Simulation summary

gaseous AsBr⁻, doublet, anion of: arsenic monobromide by ωB97X-D3(BJ) => As-Br distance 2.425 Å